First-principles data

crystal & space group & system & functional & result \\
\hline
Pt$_{3}$HfSe$_{8}$ & C2/m, no. 12 & two-dimensional (2D) nanosheet, layer count 1 & r2SCAN+D3(BJ) & electron affinity (EA) 4.66 eV \\
NdAl2Ge2 & P-3m1, No. 164 & - & r²SCAN & enthalpy of formation -0.54 eV/atom \\
PbCd3SSe3 & Pmm2 & Sb substituting for Pb, 1 in 4 & TASK & total spin magnetic moment of the cell 0.988 μB; largest on-site spin moment 0.341 μB \\
CaGa2As2O7 & R32 & - & GGA-PBEsol & electron effective mass m* 1.54 m_0 \\